Simulation summary

Compound & Space group & Case & Theory & Result & experimental value \\
\hline
InB$_2$AlP$_4$ & Amm2, No. 38 & -1% uniaxial strain parallel to [001] & PBEsol & lattice parameter a 3.525 angstrom; b 7.051 angstrom; lattice constant c 21.27 angstrom; crystallographic density D$_x$ 3.610 g/cm³; mean nearest-neighbour distance 2.130 angstrom; shortest B–X distance (X in the first shell) 2.024 angstrom & - \\
SrGaGeH & P3m1 & - & PBE & lattice parameter a 4.256 angstrom; lattice constant c 5.014 angstrom; crystallographic density D$_x$ 4.877 g/cm³; mean nearest-neighbour distance 2.139 angstrom & - \\
ordered Mo$_{0.75}$W$_{0.25}$S$_2$ & Imm2, No. 44 & +1.5% (010) biaxial strain & PBE+D3(BJ) & lattice parameter a 3.197 angstrom; b 24.05 angstrom; lattice constant c 5.538 angstrom; crystallographic density D$_x$ 5.680 g/cm³; mean nearest-neighbour distance 2.410 angstrom; shortest Mo–X distance (X in the first shell) 2.410 angstrom & - \\
Mo$_3$TaS$_6$Se$_2$ & Pm, No. 6 & +1% (001) biaxial strain & PBE+D3(BJ) & lattice parameter a 5.636 angstrom; b 3.254 angstrom; lattice constant c 12.12 angstrom; crystallographic density D$_x$ 6.121 g/cm³; mean nearest-neighbour distance 2.439 angstrom; shortest Ta–X distance (X in the first shell) 2.439 angstrom & - \\
ZrNbCN & P4/mmm & - & PBEsol & lattice parameter a 3.173 angstrom; lattice constant c 4.542 angstrom; crystallographic density D$_x$ 7.630 g/cm³; mean nearest-neighbour distance 2.244 angstrom & - \\
CoFe$_5$ & P$\bar{3}$m1, No. 164 & -0.8% (0001) biaxial strain & PBE & lattice parameter a 2.466 angstrom; lattice constant c 12.30 angstrom; crystallographic density D$_x$ 8.670 g/cm³; mean nearest-neighbour distance 2.455 angstrom; shortest Fe–X distance (X in the first shell) 2.444 angstrom; maximum distance from Fe to its first-shell neighbors 2.543 angstrom & - \\
CuNi$_2$Co & P2/m, No. 10 & -2.4% uniaxial strain parallel to [010] & PBEsol & lattice parameter a 4.341 angstrom; b 2.384 angstrom; lattice constant c 4.359 angstrom; crystallographic density D$_x$ 9.487 g/cm³; mean nearest-neighbour distance 2.384 angstrom; shortest Ni–X distance (X in the first shell) 2.384 angstrom & - \\
Co$_6$TiGe$_6$ & P6/mmm, No. 191 & -2% (11$\bar{2}$0) biaxial strain & PBEsol & lattice parameter a 4.907 angstrom; lattice constant c 7.488 angstrom; crystallographic density D$_x$ 8.755 g/cm³; mean nearest-neighbour distance 2.379 angstrom; shortest Ge–X distance (X in the first shell) 2.336 angstrom; maximum distance from Ge to its first-shell neighbors 2.597 angstrom & - \\
MoW$_5$NbTa & R3m, No. 160 & -1.6% (0001) biaxial strain & r2SCAN & lattice parameter a 4.453 angstrom; lattice constant c 22.51 angstrom; crystallographic density D$_x$ 16.62 g/cm³; mean nearest-neighbour distance 2.729 angstrom; shortest Nb–X distance (X in the first shell) 2.735 angstrom; maximum distance from Nb to its first-shell neighbors 2.862 angstrom & - \\
PdPt$_3$GeSi$_3$ & Pm, No. 6 & -1.2% uniaxial strain parallel to [010] & PBEsol & lattice parameter a 5.641 angstrom; b 3.549 angstrom; lattice constant c 6.046 angstrom; crystallographic density D$_x$ 11.64 g/cm³; mean nearest-neighbour distance 2.444 angstrom; shortest Pt–X distance (X in the first shell) 2.421 angstrom & - \\
AlZnScO$_4$ & R3m, No. 160 & +1.5% (0001) biaxial strain & LDA & lattice parameter a 3.237 angstrom; lattice constant c 24.71 angstrom; crystallographic density D$_x$ 4.474 g/cm³; mean nearest-neighbour distance 1.910 angstrom; shortest Zn–X distance (X in the first shell) 1.926 angstrom; maximum distance from Zn to its first-shell neighbors 1.972 angstrom & - \\
ordered W₀.₅Mo₀.₅PBr & No. 187 & P = 1 GPa & rev-vdW-DF2 & lattice parameter a 3.211 angstrom; lattice constant c 12.33 angstrom; crystallographic density D$_x$ 7.565 g/cm³; mean nearest-neighbour distance 2.547 angstrom; shortest P–X distance (X in the first shell) 2.454 angstrom; maximum distance from P to its first-shell neighbors 2.454 angstrom & - \\
Zr$_3$Si$_3$N$_8$ & R3, No. 146 & -1.2% (0001) biaxial strain & PBEsol & lattice parameter a 9.071 angstrom; lattice constant c 6.742 angstrom; crystallographic density D$_x$ 4.873 g/cm³; mean nearest-neighbour distance 1.808 angstrom; shortest Si–X distance (X in the first shell) 1.714 angstrom; maximum distance from Si to its first-shell neighbors 1.800 angstrom & - \\
Fe$_4$Ba$_2$P$_3$Br$_3$ & Amm2, No. 38 & -1.5% uniaxial strain parallel to [100] & PBEsol & lattice parameter a 5.097 angstrom; b 7.734 angstrom; lattice constant c 13.39 angstrom; crystallographic density D$_x$ 5.227 g/cm³; mean nearest-neighbour distance 2.456 angstrom; shortest P–X distance (X in the first shell) 2.218 angstrom & - \\
ZnSn$_2$HgO$_4$ & Imm2, No. 44 & P = 3 GPa & r²SCAN+rVV10 & lattice parameter a 5.294 angstrom; b 5.506 angstrom; lattice constant c 8.376 angstrom; crystallographic density D$_x$ 7.718 g/cm³; mean nearest-neighbour distance 2.081 angstrom; avg. NN distance at the Hg site (4 neighbors) 2.385 angstrom & - \\
Al$_2$AgTi & P4/mmm, No. 123 & - & PBE & lattice parameter a 4.119 angstrom; lattice constant c 3.834 angstrom; crystallographic density D$_x$ 5.354 g/cm³; mean nearest-neighbour distance 2.813 angstrom; shortest Ti–X distance (X in the first shell) 2.813 angstrom; maximum distance from Ti to its first-shell neighbors 2.912 angstrom & - \\
ordered CdS$_{0.875}$Se$_{0.125}$ & P3m1, No. 156 & +4.5% uniaxial strain parallel to [1$\bar{1}$00] & LDA & lattice parameter a 4.218 angstrom; lattice constant c 26.45 angstrom; crystallographic density D$_x$ 5.071 g/cm³; mean nearest-neighbour distance 2.510 angstrom; shortest S–X distance (X in the first shell) 2.497 angstrom; maximum distance from S to its first-shell neighbors 2.525 angstrom & - \\
ordered Zr$_{0.125}$Ti$_{0.875}$Si & Pmmm, No. 47 & - & PBEsol & lattice parameter a 4.159 angstrom; b 7.321 angstrom; lattice constant c 7.633 angstrom; crystallographic density D$_x$ 4.652 g/cm³; mean nearest-neighbour distance 2.614 angstrom; shortest Si–X distance (X in the first shell) 2.582 angstrom & - \\
GeSiN$_2$O & Cm, No. 8 & - & PBE & lattice parameter a 5.674 angstrom; b 9.167 angstrom; lattice constant c 5.034 angstrom; crystallographic density D$_x$ 3.671 g/cm³; mean nearest-neighbour distance 1.721 angstrom; β (conventional cell) 90.52 degrees & - \\
Y$_3$LaO$_6$ & Cm, No. 8 & +0.8% uniaxial strain parallel to [001] & PBEsol & lattice parameter a 13.27 angstrom; b 3.653 angstrom; lattice constant c 6.547 angstrom; crystallographic density D$_x$ 5.969 g/cm³; mean nearest-neighbour distance 2.255 angstrom; shortest La–X distance (X in the first shell) 2.316 angstrom & - \\
AgCoGdB$_2$ & I$\bar{4}$m2, No. 119 & P = 12 GPa & PBEsol & lattice parameter a 3.623 angstrom; lattice constant c 8.951 angstrom; crystallographic density D$_x$ 9.768 g/cm³; mean nearest-neighbour distance 2.146 angstrom; shortest Ag–X distance (X in the first shell) 2.270 angstrom; maximum distance from Ag to its first-shell neighbors 2.270 angstrom & - \\
Ga$_2$In$_2$AsSb$_3$ & Cm, No. 8 & +1.5% (001) biaxial strain & PBEsol & lattice parameter a 14.77 angstrom; b 4.451 angstrom; lattice constant c 7.523 angstrom; crystallographic density D$_x$ 5.530 g/cm³; mean nearest-neighbour distance 2.612 angstrom; shortest Ga–X distance (X in the first shell) 2.480 angstrom & - \\
1T-PtSe2 & P-3m1 & - & PBE+D3(BJ) & lattice parameter a 3.772 angstrom; lattice constant c 4.820 angstrom; crystallographic density D$_x$ 9.871 g/cm³; mean nearest-neighbour distance 2.526 angstrom; shortest Pt–X distance (X in the first shell) 2.526 angstrom; maximum distance from Pt to its first-shell neighbors 2.526 angstrom & a = 3.73, c = 5.07 Å (CdI2 type, X-ray diffraction), density = 9.53 g/cm³ \\
Nb & Im$\bar{3}$m, No. 229 & - & PBE & lattice parameter a 3.307 angstrom; crystallographic density D$_x$ 8.534 g/cm³; mean nearest-neighbour distance 2.864 angstrom; shortest distance between niobium and a neighbouring atom 2.864 angstrom & a = 3.302 Å, density = 8.57 g/cm³ (at STP) \\